Compound & Space group & System & Theory & γ$_{surf}$ [J/m^2] \\
\hline
Bi$_2$CuNi & P$\bar{3}$m1, No. 164 & (11$\bar{2}$2) surface plane, ISPIN = 1 & r²SCAN & 0.74 \\